Simulation summary

* amorphous HfO₂ with 6.7 OH/nm², reaction O-H* + HfCl4 → O-HfCl3* + HCl at a full inhibitor layer of phenylphosphonic acid (bound by PhPO3H2 + OH* → PC6H5O3* + H* + H2O; 3.3 per nm²), 1.19 nm² periodic slab, gas held at 10 Pa: transition-state theory on optB88-vdW//r²SCAN+rVV10 (remark: not checked against measurements; an unconfirmed saddle; one patch of a glass that a learned potential made; with estimated vibrations) log10 of the net rate per site in s⁻¹, ignoring competing reactions (150 °C) -0.4, log10 of the net rate per site in s⁻¹, ignoring competing reactions (250 °C) -0.6, log10 of the net rate per site in s⁻¹, ignoring competing reactions (350 °C) -0.8
* TiN(111), with a full layer of O in the places of the next N, and H on one O in three, carrying the product of O-H* + Mo(MeCp)(CO)2(NO) → O-Mo(CO)2(NO)* + MeCpH, reaction Mo(CO)2(NO)* + H2 → Mo(CO)(NO)(H2)* + CO, A = 0.93 nm² per cell: optB88-vdW//r²SCAN+rVV10 (remark: not checked against measurements) reaction energy (from the separated reactants to the adsorbed products) 0.99 eV, reaction energy (from the separated reactants to the separated products) 1.25 eV, desorption energy of the gaseous product 0.27 eV